Computed values

[scalar-relativistic r2SCAN] an isolated pair of neutral Ir and Au atoms, lowest electronic state found: energy of the next electron configuration found above the lowest (0.7 Å apart) = 0.25 eV, energy of the next electron configuration found above the lowest (0.8 Å apart) = 0.41 eV, energy of the next electron configuration found above the lowest (1 Å apart) = 0.55 eV, energy of the next electron configuration found above the lowest (1.3 Å apart) = 0.73 eV, energy of the next electron configuration found above the lowest (1.4 Å apart) = 0.90 eV, energy of the next electron configuration found above the lowest (1.5 Å apart) = 0.85 eV
[scalar-relativistic r2SCAN] an isolated pair of neutral Y and Xe atoms, lowest electronic state found: energy of the next electron configuration found above the lowest (0.4 Å apart) = 0.94 eV, energy of the next electron configuration found above the lowest (0.5 Å apart) = 0.68 eV, energy of the next electron configuration found above the lowest (1 Å apart) = 0.91 eV, energy of the next electron configuration found above the lowest (1.1 Å apart) = 0.73 eV, energy of the next electron configuration found above the lowest (1.2 Å apart) = 0.20 eV, energy of the next electron configuration found above the lowest (1.3 Å apart) = 0.24 eV
[scalar-relativistic r2SCAN] Mo–Os pair (neutral atoms, isolated), lowest electronic state found: energy of the next electron configuration found above the lowest (1.4 Å apart) = 0.73 eV, energy of the next electron configuration found above the lowest (1.5 Å apart) = 0.24 eV, energy of the next electron configuration found above the lowest (1.6 Å apart) = 0.26 eV, energy of the next electron configuration found above the lowest (1.8 Å apart) = 0.10 eV, energy of the next electron configuration found above the lowest (2 Å apart) = 0.28 eV
[scalar-relativistic r2SCAN] Be–Na pair (neutral atoms, isolated), lowest electronic state found: energy of the next electron configuration found above the lowest (0.05 Å apart) = 0.68 eV, energy of the next electron configuration found above the lowest (0.07 Å apart) = 0.05 eV, energy of the next electron configuration found above the lowest (0.1 Å apart) = 0.18 eV, energy of the next electron configuration found above the lowest (0.125 Å apart) = 0.07 eV, energy of the next electron configuration found above the lowest (0.15 Å apart) = 0.34 eV, energy of the next electron configuration found above the lowest (0.2 Å apart) = 0.73 eV
[scalar-relativistic r2SCAN] Ca–Y pair (neutral atoms, isolated), lowest electronic state found: energy of the next electron configuration found above the lowest (2.2 Å apart) = 0.14 eV, energy of the next electron configuration found above the lowest (2.4 Å apart) = 0.22 eV, energy of the next electron configuration found above the lowest (2.6 Å apart) = 0.36 eV, energy of the next electron configuration found above the lowest (2.8 Å apart) = 0.56 eV
[scalar-relativistic r2SCAN] P–Xe pair (neutral atoms, isolated), lowest electronic state found: energy of the next electron configuration found above the lowest (2.8 Å apart) = 0.81 eV
[scalar-relativistic r2SCAN] Be–Pt pair (neutral atoms, isolated), lowest electronic state found: energy of the next electron configuration found above the lowest (0.45 Å apart) = 0.93 eV, energy of the next electron configuration found above the lowest (0.8 Å apart) = 0.99 eV, energy of the next electron configuration found above the lowest (0.9 Å apart) = 0.38 eV
[scalar-relativistic r2SCAN] V–Lu pair (neutral atoms, isolated), lowest electronic state found: energy of the next electron configuration found above the lowest (1.1 Å apart) = 0.42 eV, energy of the next electron configuration found above the lowest (1.3 Å apart) = 0.23 eV, energy of the next electron configuration found above the lowest (1.4 Å apart) = 0.50 eV, energy of the next electron configuration found above the lowest (1.5 Å apart) = 0.52 eV, energy of the next electron configuration found above the lowest (1.6 Å apart) = 0.34 eV, energy of the next electron configuration found above the lowest (1.8 Å apart) = 0.04 eV
[scalar-relativistic r2SCAN] an isolated pair of neutral N and Ta atoms, lowest electronic state found: energy of the next electron configuration found above the lowest (1 Å apart) = 0.56 eV, energy of the next electron configuration found above the lowest (1.2 Å apart) = 0.09 eV, energy of the next electron configuration found above the lowest (1.3 Å apart) = 0.04 eV, energy of the next electron configuration found above the lowest (1.4 Å apart) = 0.11 eV, energy of the next electron configuration found above the lowest (1.5 Å apart) = 0.14 eV
[scalar-relativistic r2SCAN] an isolated pair of neutral B and In atoms, lowest electronic state found: energy of the next electron configuration found above the lowest (0.9 Å apart) = 0.99 eV, energy of the next electron configuration found above the lowest (1 Å apart) = 0.72 eV, energy of the next electron configuration found above the lowest (1.1 Å apart) = 0.59 eV, energy of the next electron configuration found above the lowest (1.2 Å apart) = 0.61 eV, energy of the next electron configuration found above the lowest (1.3 Å apart) = 0.74 eV, energy of the next electron configuration found above the lowest (1.4 Å apart) = 0.95 eV
[scalar-relativistic r2SCAN] an isolated pair of neutral Kr and Pt atoms, lowest electronic state found: energy of the next electron configuration found above the lowest (0.35 Å apart) = 0.02 eV, energy of the next electron configuration found above the lowest (0.4 Å apart) = 0.12 eV, energy of the next electron configuration found above the lowest (0.6 Å apart) = 0.74 eV, energy of the next electron configuration found above the lowest (0.7 Å apart) = 0.88 eV, energy of the next electron configuration found above the lowest (2.2 Å apart) = 0.90 eV, energy of the next electron configuration found above the lowest (2.4 Å apart) = 0.30 eV
[scalar-relativistic r2SCAN] Ga–Sb pair (neutral atoms, isolated), lowest electronic state found: energy of the next electron configuration found above the lowest (2 Å apart) = 0.06 eV, energy of the next electron configuration found above the lowest (2.2 Å apart) = 0.50 eV, energy of the next electron configuration found above the lowest (2.4 Å apart) = 0.34 eV
[scalar-relativistic r2SCAN] an isolated pair of neutral B and S atoms, lowest electronic state found: energy of the next electron configuration found above the lowest (0.07 Å apart) = 0.03 eV, energy of the next electron configuration found above the lowest (0.1 Å apart) = 0.41 eV, energy of the next electron configuration found above the lowest (0.125 Å apart) = 0.84 eV, energy of the next electron configuration found above the lowest (0.2 Å apart) = 0.48 eV, energy of the next electron configuration found above the lowest (0.25 Å apart) = 0.41 eV, energy of the next electron configuration found above the lowest (0.7 Å apart) = 0.14 eV
[scalar-relativistic r2SCAN] S–Te pair (neutral atoms, isolated), lowest electronic state found: energy of the next electron configuration found above the lowest (0.8 Å apart) = 0.87 eV
[scalar-relativistic r2SCAN] an isolated pair of neutral Lu and Pt atoms, lowest electronic state found: energy of the next electron configuration found above the lowest (0.45 Å apart) = 0.57 eV, energy of the next electron configuration found above the lowest (0.5 Å apart) = 0.12 eV, energy of the next electron configuration found above the lowest (0.6 Å apart) = 0.77 eV, energy of the next electron configuration found above the lowest (0.8 Å apart) = 0.57 eV, energy of the next electron configuration found above the lowest (0.9 Å apart) = 0.20 eV, energy of the next electron configuration found above the lowest (1 Å apart) = 0.05 eV
[scalar-relativistic r2SCAN] an isolated pair of neutral P and Ar atoms, lowest electronic state found: energy of the next electron configuration found above the lowest (0.15 Å apart) = 0.10 eV, energy of the next electron configuration found above the lowest (0.2 Å apart) = 0.54 eV, energy of the next electron configuration found above the lowest (0.25 Å apart) = 0.49 eV, energy of the next electron configuration found above the lowest (0.3 Å apart) = 0.44 eV, energy of the next electron configuration found above the lowest (0.7 Å apart) = 0.15 eV, energy of the next electron configuration found above the lowest (0.8 Å apart) = 0.18 eV